Calculated properties

Al2(CN2)C in P-4m2 | r2SCAN | density: 2.40 g/cm³ | energy above competing phases: 709 meV/atom | cohesive energy: 5.71 eV/atom
La₃S₄ in #139 | r2SCAN | density: 4.51 g/cm³ | energy above competing phases: 112 meV/atom | cohesive energy: 5.75 eV/atom | states at Fermi level: 0.30 per eV per atom [lab value: La3S4 (I-43d): density 5.44 g/cm³ (x-ray), cohesive energy 971.2 kcal/mol]
ordered Ga₀.₈₇₅Al₀.₁₂₅As in #216 | HSE06 | calculated band gap: 1.46 eV
AgAsO₄ in #15 | r²SCAN+U | formation energy: -0.86 eV/atom
ZrMnPt₆ in #225 | r2SCAN | magnetisation: 0.00 T | size of the spin polarisation at Fermi level: 0.00 %
LiYP4O12 in C2/c | r²SCAN+rVV10 | density: 3.11 g/cm³ | cohesive energy: 5.67 eV/atom [lab value: density 3.106 g/cm³ (single crystal, 298 K, single-crystal X-ray diffraction)]
α-trisilicon tetranitride | r2SCAN | lattice thermal conductivity in its best direction at 300 K by the Boltzmann equation in r2SCAN: 183.24 W/(m K)
M-type lutetium orthotantalate | r2SCAN | lattice thermal conductivity along a at 300 K by the Boltzmann equation in r2SCAN: 6.77 W/(m K) | lattice thermal conductivity along b at 300 K by the Boltzmann equation in r2SCAN: 4.25 W/(m K) | lattice thermal conductivity along c at 300 K by the Boltzmann equation in r2SCAN: 6.56 W/(m K) | free path beyond which half of the heat is carried at 300 K by the Boltzmann equation in r2SCAN: 21.8 nm | mean lattice thermal conductivity with one isotope of each element at 300 K by the Boltzmann equation in r2SCAN: 5.74 W/(m K) | share of the heat-carrying phonons' scattering that is by four-phonon collisions at 300 K by the Boltzmann equation in r2SCAN: 5.2 %
LiMg₃Ga₃ in #63, (130) slab | r2SCAN | surface energy: 0.70 J/m2
SnGeO₃ in #148 | r²SCAN+rVV10 | calculated band gap: 2.24 eV
ordered Cd₀.₇₅Zn₀.₂₅S in #31 | r²SCAN+rVV10 | formation energy: -0.83 eV/atom
Sc4TaRu5 in P4/mmm, (001) surface | r2SCAN | surface energy: 2.18 J/m2
zincblende magnesium telluride | r²SCAN+rVV10 | density: 3.77 g/cm³ | energy above competing phases: -494 meV/atom | cohesive energy: 3.18 eV/atom [lab value: MgTe (phase not stated): cohesive energy 132 kcal/mol (four-coordinate structure); MgTe (wurtzite, P63mc): density 3.85 g/cm³]
AsTe₂Se₆ in #12 | PBEsol | logarithmic mean energy of the phonons that couple: 8.1 meV | London penetration depth without defects: 85 nm | coherence length without defects: 350 nm | spread of the superconducting gap over the Fermi surface: 71 % | product of λ and the phonons' mean square energy: 80 meV²
Fe2Ni9Sb in P-3m1, double counting: fixed, bands: r2scan, kelvin: 600 | r²SCAN+DMFT at 600 K with a fixed double counting, paramagnetic, with an assumed rate for phonons (remark: sensitive to the assumed scattering) | Seebeck coefficient at 600 K by DMFT: 15.4 μV/K
PtVO4 in I41md, gap: HSE06, wavelength: 589, thickness: 500 | r²SCAN+U with independent particles and HSE06's gap, where absorption reaches 1 per μm (remark: by direct transitions alone, 0.24 eV above the indirect gap) | photon energy at which absorption reaches 1 per μm: 2.29 eV